Calculated properties

crystal & case & method & remark & result \\
\hline
unsupported 4-cation-layer (001) slab cleaved from ferroelectric o-HfO$_2$ (Pca21) & bulk P ∥ c, 1×2 cell, 1 × (O²⁻ addition at the +P face, O²⁻ removal at the −P face) per 52 Å² cell, ±P as cut & LDA on r2SCAN+rVV10 geometries & not checked against measurements; the film left that phase as it relaxed, and what it became depends on the search & excess energy per surface area (mean of both faces, relative to the crystal) 1.908 J/m²; energy relative to the bulk monoclinic (P21/c) phase 828.5 meV per cation; vacuum level at the polarization's positive face minus that at its negative face 0.28 eV \\
freestanding (001)-oriented tetragonal Hf$_{0.5}$Zr$_{0.5}$O$_2$ (P42/nmc) thin film with a thickness of 2 cation layers & alternating Hf/Zr planes, 2 F substituting for each of 2 O per 26 Å² per side, indexed to a 3.6 × 3.6 × 5.2 Å cell & LDA on r2SCAN+rVV10 geometries & not checked against measurements; the film left that phase as it relaxed, and what it became depends on the search & excess energy per surface area (mean of both faces, relative to the crystal and free HF and H2O at 0 K) -1.454 J/m²; energy relative to the bulk monoclinic (P21/c) phase and free HF and H2O at 0 K -1078.7 meV per cation; magnitude of the difference between its faces' vacuum levels 0.00 eV \\